{"compound": "Nb4Ga2N", "space_group": "Pbam", "method": "r2SCAN", "unscreened free-electron (Drude) plasma energy [eV]": 2.94, "minimum Drude plasma frequency over polarization directions [eV]": 1.92, "lowest-energy plasmon [eV]": 18.52, "total solar absorptance of an opaque surface [%]": 45, "daylight transmittance of a 10 nm film [%]": 18, "spectral width of the hyperbolic regime [eV]": 0.00}
{"compound": "Sr2Rh6As5", "space_group": "I4/mmm, no. 139", "method": "r2SCAN", "unscreened free-electron (Drude) plasma energy [eV]": 3.39, "minimum Drude plasma frequency over polarization directions [eV]": 2.66, "lowest-energy plasmon [eV]": 16.23, "total solar absorptance of an opaque surface [%]": 47, "daylight transmittance of a 10 nm film [%]": 29, "spectral width of the hyperbolic regime [eV]": 0.00}
{"compound": "Ba3Ag2Zn", "space_group": "P4/mmm, no. 123", "method": "r2SCAN", "unscreened free-electron (Drude) plasma energy [eV]": 3.75, "minimum Drude plasma frequency over polarization directions [eV]": 3.59, "lowest-energy plasmon [eV]": 8.33, "total solar absorptance of an opaque surface [%]": 45, "daylight transmittance of a 10 nm film [%]": 43, "spectral width of the hyperbolic regime [eV]": 0.00}
{"compound": "MgPt2Sn2", "space_group": "C2/m, no. 12", "method": "r2SCAN", "unscreened free-electron (Drude) plasma energy [eV]": 4.96, "minimum Drude plasma frequency over polarization directions [eV]": 3.68, "lowest-energy plasmon [eV]": 13.04, "plasmonic FOM (−Re ε/Im ε) at 633 nm": 0.08, "total solar absorptance of an opaque surface [%]": 44, "daylight transmittance of a 10 nm film [%]": 27}
{"compound": "Sc2CoPd", "space_group": "Fm-3m, no. 225", "method": "r2SCAN", "unscreened free-electron (Drude) plasma energy [eV]": 4.30, "lowest-energy plasmon [eV]": 11.75, "plasmonic FOM (−Re ε/Im ε) at 633 nm": 0.32, "total solar absorptance of an opaque surface [%]": 44, "daylight transmittance of a 10 nm film [%]": 37, "⟨ε2^inter⟩ (800–2500 nm)": 27}
{"compound": "CaMg4Sn5", "space_group": "P4/mmm, no. 123", "method": "r2SCAN", "unscreened free-electron (Drude) plasma energy [eV]": 7.98, "minimum Drude plasma frequency over polarization directions [eV]": 5.74, "lowest-energy plasmon [eV]": 12.92, "plasmonic FOM (−Re ε/Im ε) at 633 nm": 2.9, "total solar absorptance of an opaque surface [%]": 18, "daylight transmittance of a 10 nm film [%]": 42}
{"compound": "MgHf2Rh4Sn", "space_group": "R-3m", "method": "r2SCAN", "unscreened free-electron (Drude) plasma energy [eV]": 3.73, "lowest-energy plasmon [eV]": 14.48, "total solar absorptance of an opaque surface [%]": 50, "daylight transmittance of a 10 nm film [%]": 35, "spectral width of the hyperbolic regime [eV]": 0.00, "⟨ε2^inter⟩ (800–2500 nm)": 23}
{"compound": "Pd3PtGe", "space_group": "C2/m, no. 12", "method": "r2SCAN", "unscreened free-electron (Drude) plasma energy [eV]": 4.66, "minimum Drude plasma frequency over polarization directions [eV]": 3.72, "plasmonic FOM (−Re ε/Im ε) at 633 nm": 0.43, "total solar absorptance of an opaque surface [%]": 35, "daylight transmittance of a 10 nm film [%]": 26, "spectral width of the hyperbolic regime [eV]": 0.00}
{"compound": "Co2SnP", "space_group": "Pmmn, no. 59", "method": "r2SCAN", "unscreened free-electron (Drude) plasma energy [eV]": 4.11, "minimum Drude plasma frequency over polarization directions [eV]": 3.65, "lowest-energy plasmon [eV]": 19.46, "total solar absorptance of an opaque surface [%]": 47, "daylight transmittance of a 10 nm film [%]": 32, "spectral width of the hyperbolic regime [eV]": 0.00}
{"compound": "Chevrel-phase ErMo6Se8", "method": "r2SCAN", "unscreened free-electron (Drude) plasma energy [eV]": 1.26, "minimum Drude plasma frequency over polarization directions [eV]": 0.83, "lowest-energy plasmon [eV]": 21.26, "total solar absorptance of an opaque surface [%]": 60, "daylight transmittance of a 10 nm film [%]": 26, "spectral width of the hyperbolic regime [eV]": 0.00}
{"compound": "BaPtIn3", "space_group": "P4/nmm", "method": "r2SCAN", "unscreened free-electron (Drude) plasma energy [eV]": 4.30, "minimum Drude plasma frequency over polarization directions [eV]": 2.89, "lowest-energy plasmon [eV]": 10.93, "plasmonic FOM (−Re ε/Im ε) at 633 nm": 0.33, "total solar absorptance of an opaque surface [%]": 39, "daylight transmittance of a 10 nm film [%]": 26}
{"compound": "scandium monogermanide", "space_group": "I4_1/amd, no. 141", "method": "r2SCAN", "unscreened free-electron (Drude) plasma energy [eV]": 2.90, "minimum Drude plasma frequency over polarization directions [eV]": 2.17, "lowest-energy plasmon [eV]": 16.31, "total solar absorptance of an opaque surface [%]": 51, "daylight transmittance of a 10 nm film [%]": 26, "spectral width of the hyperbolic regime [eV]": 0.00}
{"compound": "Hf6PdTe2", "space_group": "P-62m, no. 189", "method": "r2SCAN", "unscreened free-electron (Drude) plasma energy [eV]": 3.05, "minimum Drude plasma frequency over polarization directions [eV]": 1.23, "lowest-energy plasmon [eV]": 18.08, "plasmonic FOM (−Re ε/Im ε) at 633 nm": 0.08, "total solar absorptance of an opaque surface [%]": 43, "daylight transmittance of a 10 nm film [%]": 24}
{"compound": "Pr5Ge3C", "space_group": "P6_3/mcm, no. 193", "method": "r2SCAN", "unscreened free-electron (Drude) plasma energy [eV]": 1.61, "minimum Drude plasma frequency over polarization directions [eV]": 1.01, "lowest-energy plasmon [eV]": 13.34, "total solar absorptance of an opaque surface [%]": 54, "daylight transmittance of a 10 nm film [%]": 31, "spectral width of the hyperbolic regime [eV]": 0.00}
{"compound": "Mg2Zr3PdPt2Al", "space_group": "Amm2, no. 38", "method": "r2SCAN", "unscreened free-electron (Drude) plasma energy [eV]": 3.46, "minimum Drude plasma frequency over polarization directions [eV]": 2.43, "lowest-energy plasmon [eV]": 14.93, "plasmonic FOM (−Re ε/Im ε) at 633 nm": 0.27, "total solar absorptance of an opaque surface [%]": 40, "daylight transmittance of a 10 nm film [%]": 23}
{"compound": "Sr2Ir3AuSb4", "space_group": "P-4m2, no. 115", "method": "r2SCAN", "unscreened free-electron (Drude) plasma energy [eV]": 4.14, "minimum Drude plasma frequency over polarization directions [eV]": 2.39, "lowest-energy plasmon [eV]": 14.78, "plasmonic FOM (−Re ε/Im ε) at 633 nm": 0.38, "total solar absorptance of an opaque surface [%]": 44, "daylight transmittance of a 10 nm film [%]": 41}
{"compound": "HfTiPd", "space_group": "P4/mmm, no. 123", "method": "r2SCAN", "unscreened free-electron (Drude) plasma energy [eV]": 4.06, "minimum Drude plasma frequency over polarization directions [eV]": 3.37, "lowest-energy plasmon [eV]": 13.72, "plasmonic FOM (−Re ε/Im ε) at 633 nm": 0.11, "total solar absorptance of an opaque surface [%]": 39, "daylight transmittance of a 10 nm film [%]": 17}
{"compound": "CaRh4Sb12", "space_group": "Im-3, no. 204", "method": "r2SCAN", "unscreened free-electron (Drude) plasma energy [eV]": 1.80, "lowest-energy plasmon [eV]": 16.07, "total solar absorptance of an opaque surface [%]": 48, "daylight transmittance of a 10 nm film [%]": 14, "⟨ε2^inter⟩ (800–2500 nm)": 15}
{"compound": "Y2MgPd5Zn2", "space_group": "P4/mbm, no. 127", "method": "r2SCAN", "unscreened free-electron (Drude) plasma energy [eV]": 4.10, "minimum Drude plasma frequency over polarization directions [eV]": 3.28, "plasmonic FOM (−Re ε/Im ε) at 633 nm": 0.66, "total solar absorptance of an opaque surface [%]": 36, "daylight transmittance of a 10 nm film [%]": 36, "spectral width of the hyperbolic regime [eV]": 0.00}
{"compound": "ScMgPd2", "space_group": "P4/mmm, no. 123", "method": "r2SCAN", "unscreened free-electron (Drude) plasma energy [eV]": 6.25, "minimum Drude plasma frequency over polarization directions [eV]": 6.03, "lowest-energy plasmon [eV]": 9.32, "plasmonic FOM (−Re ε/Im ε) at 633 nm": 0.46, "total solar absorptance of an opaque surface [%]": 35, "daylight transmittance of a 10 nm film [%]": 43}
{"compound": "ScCoNiSn", "space_group": "F-43m", "method": "r2SCAN", "unscreened free-electron (Drude) plasma energy [eV]": 3.29, "lowest-energy plasmon [eV]": 14.62, "total solar absorptance of an opaque surface [%]": 52, "daylight transmittance of a 10 nm film [%]": 24, "⟨ε2^inter⟩ (800–2500 nm)": 10}
{"compound": "Rh6IrCu", "space_group": "C2/m, no. 12", "method": "r2SCAN", "unscreened free-electron (Drude) plasma energy [eV]": 4.57, "minimum Drude plasma frequency over polarization directions [eV]": 4.47, "lowest-energy plasmon [eV]": 8.89, "plasmonic FOM (−Re ε/Im ε) at 633 nm": 1.1, "total solar absorptance of an opaque surface [%]": 18, "daylight transmittance of a 10 nm film [%]": 10}
{"compound": "Ni3Rh4", "space_group": "Immm", "method": "r2SCAN", "unscreened free-electron (Drude) plasma energy [eV]": 5.48, "minimum Drude plasma frequency over polarization directions [eV]": 4.58, "lowest-energy plasmon [eV]": 23.67, "plasmonic FOM (−Re ε/Im ε) at 633 nm": 0.64, "total solar absorptance of an opaque surface [%]": 24, "daylight transmittance of a 10 nm film [%]": 13}
{"compound": "SrZn3As3", "space_group": "P63/m", "method": "r2SCAN+rVV10", "unscreened free-electron (Drude) plasma energy [eV]": 2.28, "minimum Drude plasma frequency over polarization directions [eV]": 2.08, "lowest-energy plasmon [eV]": 14.12, "total solar absorptance of an opaque surface [%]": 68, "daylight transmittance of a 10 nm film [%]": 76, "spectral width of the hyperbolic regime [eV]": 0.00}